First-principles data

| Crystal | Symmetry | Method | Average distance from Mo to its 5 nearest neighbors [angstrom] |
|---|---|---|---|
| monoclinic YMoAs$_3$ | P2$_1$/m, #11 | r2SCAN | 2.464 |